{"formula": "a single Zn adatom on β-Si3N4(10-10) with 4.5 NH2 and 4.5 NH per nm²", "case": "unreacted with the surface", "xc": "r2SCAN+rVV10", "remark": "this method missed its lab check", "binding energy against the free atom (positive if bound) [eV]": 0.24}
{"formula": "wurtzite gallium mononitride", "case": "silicon at the gallium position next to a vacant gallium site (SiGa–VGa), net magnetization 2 μB (q = 0), 1 μB (q = -1)", "xc": "HISS", "remark": "the spin is unsure; such values missed their lab check", "emission width at 0 K (electron capture at charge 0) [eV]": 0.45, "emission width at 0 K (hole capture at charge -1) [eV]": 0.43}
{"formula": "hydroxylated (0001) surface of α-Al2O3 with a bridging OH coverage of 15.3 per nm²", "case": "ordered monolayer of the aminosilane C10H12F5NSi (O-H* + R-SiMe2(NMe2) → O-SiMe2R* + HNMe2, R = pentafluorophenyl), coverage 2.04 molecules nm⁻², 2 per surface cell", "xc": "rev-vdW-DF2", "remark": "this kind of calculation missed its lab check", "monolayer thickness (from the uncoated surface's top atom to the molecules', not counting H) [Å]": 5.7}
{"formula": "monoclinic zirconium(IV) oxide", "case": "chlorine at the oxygen position next to scandium at the zirconium position (ClO–ScZr), charge -1, spin 1/2, on the O site with 3 Zr at a mean 2.09 Å, about C1 symmetry, nucleus: Zr with 6 O at 2.11 to 2.28 Å and 1 Cl at 2.44 Å, with the most spin", "xc": "PBEsol on HSE06 geometries", "remark": "hardly checked against measurements for such a metal; much of the isotropic part may be the PAW potential's error; the isotropic part is numerically unsure by about 3 MHz; the orbital term is left out, and may be large; the isotropic part lacks core polarization", "isotropic ⁹¹Zr hyperfine coupling a [MHz]": 32.9}
{"formula": "diamond cubic Si", "sg": "Fd-3m", "case": "Au on Si's site next to interstitial Mn, charge 0, spin 2, about Cs symmetry, nucleus: Mn with 9 Si at 2.50 to 2.77 Å and 1 Au at 2.54 Å, part of the defect and with the most spin", "xc": "HSE06", "remark": "sensitive to the k-mesh", "net spin on the atom (in its Voronoi cell) [electrons]": 4.133, "net s spin on the atom (in its PAW sphere) [electrons]": 0.040, "net p spin on the atom (in its PAW sphere) [electrons]": 0.032, "net d spin on the atom (in its PAW sphere) [electrons]": 3.942}
{"formula": "a-In–Ga–Zn–O with cation ratio In:Ga:Zn = 1:1:4", "case": "O atom (of a hydroxyl; neighbours Zn at 2.03 Å (which has 4 O), Zn at 2.12 Å (5 O), In at 2.14 Å (5 O); H at 0.995 Å; 1.0 Å from the defect) at interstitial H (charge +1; as a hydroxyl; nearest metals Zn at 2.4 Å, Zn at 2.4 Å, Zn at 2.4 Å, Zn at 2.6 Å and In at 2.7 Å)", "xc": "r²SCAN", "remark": "such values missed their lab check; a learned potential made the glass; includes a lasting rearrangement of the glass", "quadrupole coupling C_Q of ¹⁷O [MHz]": -4.59, "field-gradient asymmetry η": 0.72}
{"formula": "amorphous indium-gallium oxide (2:1 In:Ga)", "case": "In atom (bonded to 6 O at 2.11 to 2.39 Å), pristine structure from quench run 8", "xc": "HSE06 on r2SCAN geometries", "remark": "such values missed their lab check, which had only other elements; a learned potential made the glass", "quadrupole coupling C_Q of ¹¹⁵In [MHz]": -225}
{"formula": "amorphous In-Ga-Zn oxide (In:Ga:Zn = 10:1:1)", "case": "Zn atom (neighbours O at 2.01, 2.02, 2.03, 2.08 and 2.44 Å; nearest metal Zn at 2.79 Å), defect-free, quenched sample 6", "xc": "LAK ΔSCF on r2SCAN geometries", "remark": "not checked against measurements; a learned potential made the glass", "core-level Zn 2p binding-energy shift (relative to its element's mean in the defect-free film) [eV]": 0.08}